Calculated properties

compound  symmetry  case  method  result
Pt4SSe5Te2  P3m1  -  OFR2  density of states N(E) averaged over approximately EF ± 0.4 eV 0.309 states/eV per atom
AuAg2GeSe4  I-4  neutral He_i, 32-atom cell  r²SCAN  density of states N(E) averaged over approximately EF ± 0.4 eV 0.477 states/eV per atom
MnFeNi2  P4/mmm  -  GGA-PBEsol  density of states N(E) averaged over approximately EF ± 0.4 eV 1.023 states/eV per atom; largest single-site spin moment (m_max) 2.770 Bohr magnetons
WC-type ZrTe  -  S_Te, 1 in 18  HSE  density of states N(E) averaged over approximately EF ± 0.4 eV 0.154 states/eV per atom
V7Pd  I4/mmm  -  GGA-PBEsol  density of states N(E) averaged over approximately EF ± 0.4 eV 1.030 states/eV per atom
Cu2Sb2Se5  -  neutral Se_Cu in a sheet, 36-atom cell  r2SCAN+SOC  density of states N(E) averaged over approximately EF ± 0.4 eV 0.487 states/eV per atom
hcp Ru  -  neutral H_i, 36-atom cell  r²SCAN  density of states N(E) averaged over approximately EF ± 0.4 eV 0.741 states/eV per atom
skutterudite SrRu4Sb12  -  In_Sb, 1 in 24  r²SCAN  density of states N(E) averaged over approximately EF ± 0.4 eV 0.515 states/eV per atom
Ti2ZnN MAX phase  -  P_N, 1 in 8  SOGGA  density of states N(E) averaged over approximately EF ± 0.4 eV 0.580 states/eV per atom
Sc2Pt8As  P4/mmm  neutral V_Sc, 33-atom cell  HSE  density of states N(E) averaged over approximately EF ± 0.4 eV 0.465 states/eV per atom
ordered GaAs0.375Sb0.625  P1  -  HSE  density of states N(E) averaged over approximately EF ± 0.4 eV 0.025 states/eV per atom
RuCo2PtAl4  C2/m  Zn_Co, 1 in 8  MS-PBEl  density of states N(E) averaged over approximately EF ± 0.4 eV 0.247 states/eV per atom; spin polarisation in the vicinity of the Fermi level 15.37 %; net spin magnetization integrated over the cell 2.185 Bohr magnetons; largest single-site spin moment (m_max) 0.834 Bohr magnetons
A15 W3Si  Pm-3n  -  HSE  density of states N(E) averaged over approximately EF ± 0.4 eV 0.363 states/eV per atom
Co2Ni3Si10  I4/mmm  Al_Si (site 3 of 3), 10% Al  GGA-PBEsol  density of states N(E) averaged over approximately EF ± 0.4 eV 0.207 states/eV per atom
LaAuSi  P63mc  neutral Au-on-Si antisite, 24-atom cell  optB88-vdW  density of states N(E) averaged over approximately EF ± 0.4 eV 0.580 states/eV per atom
Mg3RhPt2In3  P31m  neutral Mg_In, 54-atom cell  r²SCAN  density of states N(E) averaged over approximately EF ± 0.4 eV 0.404 states/eV per atom
La2TiIr3Si4  P-4m2  neutral H_i, 30-atom cell  HSE  density of states N(E) averaged over approximately EF ± 0.4 eV 0.488 states/eV per atom
Heusler Co2MnGa  Fm-3m  Ti_Ga, 1 in 8  GGA-PBEsol  density of states N(E) averaged over approximately EF ± 0.4 eV 0.648 states/eV per atom; spin polarisation in the vicinity of the Fermi level 60.12 %; net spin magnetization integrated over the cell 33.15 Bohr magnetons; largest single-site spin moment (m_max) 2.787 Bohr magnetons
Ta3NbMoS10  R3m  -  r2SCAN+D3(BJ)  density of states N(E) averaged over approximately EF ± 0.4 eV 0.516 states/eV per atom
Ti6CuAl5  Cmmm  Mo_Ti (next to 6 Al, 2 Cu and 4 Ti), 1 in 18  LDA  density of states N(E) averaged over approximately EF ± 0.4 eV 0.886 states/eV per atom
La14YAl  P4/mmm  neutral V_La (site 1 of 5), 32-atom cell  HSE12  density of states N(E) averaged over approximately EF ± 0.4 eV 1.093 states/eV per atom
Ti3Ta2C4  C2/m  Mo substituting for Ta, 1 in 6  r2SCAN+SOC  density of states N(E) averaged over approximately EF ± 0.4 eV 0.322 states/eV per atom
Zr6CO  R32  neutral V_Zr (next to 2 O), 32-atom cell  r²SCAN  density of states N(E) averaged over approximately EF ± 0.4 eV 0.787 states/eV per atom
Rh5Pt7  C2/m  Ir_Pt (next to 6 Pt and 6 Rh), 1 in 21  HSEsol  density of states N(E) averaged over approximately EF ± 0.4 eV 1.083 states/eV per atom